First-principles data

Pd6AuIn5 (Immm) by PBEsol → lowest q = 0 optical phonon frequency ν_opt (minus sign if imaginary) 14.54 cm^-1
ZrNi3Zn2 (P-3m1), (10-10) surface, 10.8 Å film by MACE-MPA-0 (machine-learned potential) → specific surface energy 1.64 J m⁻²